Simulation summary

intermetallic Sc4MgPdZn2 (R-3m) | DFT (r2SCAN) | ratio of absorption cross-section to particle volume for a small sphere suspended in water at wavelengths of 400 to 700 nm: 22 μm²/μm³ | ratio of absorption cross-section to particle volume for a small sphere suspended in water at wavelengths of 700 to 1350 nm: 7.6 μm²/μm³
francium silver protactinium sulfide (FrAgPaS3) (Cmcm) | hybrid DFT (HSE06) | calculated smallest direct band-gap energy Eg,dir: 2.64 eV